Simulation summary

crystal  space group  system  theory  remark  result
wurtzite GaN  P6_3mc  complex formed by a Sc substitutional on Ga and a native N interstitial (Sc_Ga–N_i), charge +1, spin 1, about Cs symmetry, nucleus: Ga with 4 N at 1.95 to 1.96 Å, 3.62 Å from the atom with the most spin  hybrid DFT (HSE06)  the isotropic part lacks core polarization  gallium-69 contact hyperfine constant -5.83 MHz; ⁶⁹Ga anisotropic hyperfine parameter b (A∥ = a + 2b) 0.44 MHz
amorphous HfO2 with 6.7 OH/nm²  -  band of the skeletal bend at Hf bonded to six O (mixed with the skeletal bend at Hf bonded to Cl and six O; antisymmetric Hf-O stretch of OH bonded to two Hf; one mode per cell) at the reacting site after the step O-H* + O-HfCl3* → (O)2HfCl2* + HCl (earlier: HfCl4 binds at O-H and loses Cl as HCl), cell area 1.2 nm²  DFT (PBEsol)  not checked against measurements; one small patch, and a learned potential made the glass; the product may have lower forms; less sure, as it couples to atoms that were held  surface-normal component of the infrared intensity per cell 2.2 km/mol
amorphous In-Ga-Zn oxide (In:Ga:Zn = 1:3:6)  -  O atom (bonded to 1 Ga and 3 Zn; 3.63 Å from the defect) at interstitial H (charge -1; as H on metal; nearest metals Zn at 1.6 Å, Zn at 1.7 Å, Zn at 2.9 Å, Zn at 3.1 Å and Zn at 3.2 Å)  HSE06 on r2SCAN geometries  such values missed their lab check; a learned potential made the glass; usually not the lowest form at this charge; includes a lasting rearrangement of the glass; the sign means little, as η is near 1  electric quadrupole coupling constant C_Q of the O-17 nucleus -3.92 MHz
bare Ru(0001)  -  reaction CoCp2 → Co(C5H5)* + C5H5* (dissociative adsorption), 1.01 nm² cell  r2SCAN+rVV10  the saddle may be that of another motion  Bader net atomic charge on the reacting Co atom, transition state 0.75 e
ZrHfO4  Pc  complex formed by a Sc substitutional on Hf and an O vacancy defect (Sc_Hf–Vac_O), O position, neighbour shell 2 Hf + 1 Zr averaging 2.11 Å, spin moment 1 μB at q = +2, 0 μB at q = +1  HISS  the host also self-traps holes; such values missed their lab check  E_abs for hole photoemission to the valence band from q = +2 (vertical) 2.43 eV
H-decorated O vacancy near the interface of amorphous Hf0.5Zr0.5O2 on amorphous SiO2  -  1.2 angstroms inside the Hf0.5Zr0.5O2 (amorphous) from interface 1  TASK  one site in one model; shallow levels aren't counted; the passivant doesn't stay bonded at the defect; includes a wider rearrangement of the stack  thermodynamically stable charge state with EF at the valence band maximum of amorphous Hf0.5Zr0.5O2 3 e; equilibrium charge state at EF = EC in a-Hf0.5Zr0.5O2 1 e
MgO  Fm-3m  complex formed by a Ti substitutional on Mg and interstitial H (Ti_Mg–H_i), charge 0, spin 1/2, about Cs symmetry, nucleus: O with 1 H at 2.01 Å, 5 Mg at 2.01 to 2.26 Å and 1 Ti at 2.15 Å, 2.15 Å from the atom with the most spin, mean of 2 alike  hybrid DFT (HSE06)  -  ¹⁷O A-tensor eigenvalue of smallest magnitude -1.14 MHz; ¹⁷O HFC principal value Aii (second largest in magnitude) 7.08 MHz; largest-magnitude principal value of the ¹⁷O hyperfine tensor 8.17 MHz; core correction A1c to the ¹⁷O Fermi-contact hyperfine coupling 0.34 MHz
amorphous multicomponent oxide with In, Ga and Zn cations in a mole ratio of 5:1:6  -  O atom (neighbours Zn at 2.15 Å (which has 4 O), In at 2.15 Å (6 O), In at 2.17 Å (5 O), In at 2.31 Å (3 O), Zn at 2.39 Å (5 O); 4.4 Å from the defect) at an O vacancy holding one H (charge 0; as H on metal; the missing O was bonded to 1 In, 1 Ga and 1 Zn; nearest metals Ga at 2.0 Å, In at 2.1 Å, Zn at 2.5 Å, Zn at 3.3 Å and Zn at 3.7 Å)  DFT (r2SCAN)  a learned potential made the glass; it may ionize in a larger cell; this form is never the stable one in HSE06  s-projected atomic spin population (PAW sphere) 0.005 electrons; on-site p spin magnetisation within the PAW radius 0.058 electrons
AlN(10-10) (bare)  -  band of the antisymmetric Al-N stretch of N bonded to three Al and Hf (the 2nd highest in wavenumber of 3 such; one mode per cell) at the reacting site after the step Hf(NMe2)4 → Hf(NMe2)3* + NMe2*, cell area 0.9 nm²  r2SCAN+rVV10  not checked against measurements; the product may have lower forms  surface-normal component of the infrared intensity per cell 31 km/mol
amorphous In-Zn oxide (In:Zn = 1:2)  -  O atom (bonded to 1 In and 3 Zn at 1.93 to 2.18 Å), defect-free, quenched sample 5  HSE06 on r2SCAN geometries  such values missed their lab check; a learned potential made the glass  electric quadrupole coupling constant C_Q of the O-17 nucleus -3.03 MHz
α-cristobalite SiO2(101) at a hydroxyl coverage of 4.9 nm⁻² (one OH per silanol Si)  -  reaction O-ZnCl* + H2O → O-Zn(OH)* + HCl (co-reactant's ligand exchange; following O-H* + ZnCl2 → O-ZnCl* + HCl; the grafted Zn is bonded to one O and one OH of the surface), 1.63 nm² supercell  HSE06-D3(BJ)//r2SCAN+rVV10 with a CCSD(T) cluster correction  not checked against measurements  adsorption energy E_ads of the reactant (negative = exothermic) -1.06 eV; reaction energy from separated reactants to separated products 0.88 eV; energy of reaction with all products still adsorbed, relative to the isolated reactants 0.50 eV; energy change on desorption of the product molecule (adsorbed → gas) 0.38 eV
amorphous Ga-Zn oxide (Ga:Zn = 1:1)  -  Ga atom (bonded to 4 O and 1 H; to 4 O without the defect; 1.78 Å from the defect) at an O vacancy holding one H (charge +1; as H on metal; the missing O was bonded to 1 Ga and 2 Zn; nearest metals Zn at 2.0 Å, Ga at 2.1 Å, Zn at 2.3 Å, Ga at 2.9 Å and Ga at 3.2 Å)  DFT (r2SCAN)  not checked against measurements; a learned potential made the glass; without the cell's charged background, about 0.2 eV higher per unit of positive charge; with the core hole its sign may differ  ΔEB(Ga 1s, initial state) with respect to the pristine-film Ga average 0.60 eV; defect-induced initial-state shift in the Ga 1s binding energy of the same atom 0.64 eV
an extra Zn atom in borophosphosilicate glass with three B and two P to 14 Si  -  charge +2, Fermi level at mid-gap, mean over cells' lowest sites  PBEsol on r2SCAN geometries  not checked against measurements; the glass is a bond-switching model  insertion energy relative to bulk Zn 1.97 eV; E_sol (ref. free Zn atom) 0.38 eV
Si2N2O  Cmc2_1  complex formed by a B substitutional on Si and a C substitutional on N (B_Si–C_N), minimum-energy configuration at every charge state  DD-r2SCAN  the pair may not be bound; its two charges lie on unlike sites or axes; not checked against measurements  (1-/2-) level relative to the valence band maximum 5.14 eV; dε(-1/-2)/dP, referenced to the VBM 22 meV/GPa; ∂(E_CBM − ε(-1/-2))/∂P 41 meV/GPa
bare β-Ga2O3(010)  -  N atom (bonded to 2 C and Si, and to Ga of the surface) of intact adsorbed SiMe3(NMe2), coverage 0.73 per nm²  r2SCAN+rVV10  the surface is metastable, as it has a lower form  N-C bond distance 1.49 Å; N-Si bond distance 1.86 Å; N–Ga bond length to the surface 2.06 Å; z coordinate relative to the highest non-hydrogen atom of the slab without adsorbate 1.9 Å
bare (110) face of RuAl  -  Ru atom (bonded to 7 C, and to 2 Al and Ru of the surface) of intact adsorbed (2,4-dimethylpentadienyl)(ethylcyclopentadienyl)ruthenium, adsorbed at a surface density of 1.00 × 10¹⁴ per cm²  RPBE ΔSCF on r2SCAN+rVV10 geometries  its lab check passed, but had no case like this; partly dissociated, with a bond stretched by over 18%; its calibration, in a metal, may not carry over; less sure for a transition metal in a compound  binding energy of the Ru 3d5/2 photoemission line (zero at the Fermi level, calibrated using one measured line) 279.84 eV